Computed values

At the DFT-HSE06 level, Zn substituting for Al (site 2 of 2) in La5InAl4 (P4/mmm) (1 in 16) shows a substitution energy of 0.10 eV.

At the DFT-PBEsol level, the (100) face of Zn<sub>2</sub>Ge<sub>3</sub>O<sub>8</sub> (C2/m, No. 12) (14.4 Å film) shows a surface energy of 0.48 J m⁻².

According to DFT-PBEsol, indium substituting for magnesium in MgYAu<sub>2</sub> (Fm-3m, No. 225) (1 in 8) has an electronic density of states near the Fermi level (within about 0.4 eV) of 0.501 states/eV per atom.

At the DFT-HSE06 level, the (110) face of Rb<sub>2</sub>TeO<sub>2</sub>F<sub>4</sub> (C2/m, No. 12) (10.4 Å film) shows a mean nearest-neighbour (NN) spacing of 2.106 angstrom, an extent of the slab's atomic coordinates along the surface normal of 8.488 angstrom and a shortest interatomic distance d<sub>min</sub> of 1.795 angstrom.